According to GGA-PBEsol, AgAu₃La₂ in Pmm2 (remark: without LO-TO splitting) has a highest Γ-point phonon frequency of 164 cm^-1.
At the GGA-PBEsol level, ScSrTe₄Y in P2/m (+0.8% (001) biaxial strain) shows an atomic volume of 34.9 Å³ per atom.